Simulation summary

Li16CuTi5Nb2Si8O41 in P1 by r2SCAN → density 3.26 g/cm3, decomposition energy (negative if stable) 92 meV atom⁻¹, cohesive energy per atom 5.71 eV atom⁻¹